Computed values

the Σ3 (112) symmetric tilt grain boundary about the [1-10] axis in CsCl-type NiAl, with Ru substituting for Al (1.24 solute atoms/nm²) was studied in r2SCAN meta-GGA (remark: a lower, rearranged form isn't counted), where its shortest Ru-Al distance equals 2.41 Å, its shortest Ru-Ni distance equals 2.55 Å, its Bader charge of the Ru solute equals -1.32 e and its expansion normal to the boundary, relative to the clean one equals -0.01 Å.
RuAl (Pm-3m) (in tension along [111], other stresses relaxed) was studied in r2SCAN meta-GGA (remark: run without spin, though a magnetic state lies lower at the highest stress; past the first instability in r2SCAN), where its shortest Ru-Al distance (among the unstrained crystal's neighbours, at the highest stress) equals 2.54 Å, its longest Ru-Al distance (among the unstrained crystal's neighbours, at the highest stress) equals 3.03 Å, its shortest Ru-Ru distance (among the unstrained crystal's neighbours, at the highest stress) equals 3.09 Å, its longest Ru-Ru distance (among the unstrained crystal's neighbours, at the highest stress) equals 3.09 Å, its shortest Al-Al distance (among the unstrained crystal's neighbours, at the highest stress) equals 3.09 Å and its longest Al-Al distance (among the unstrained crystal's neighbours, at the highest stress) equals 3.09 Å.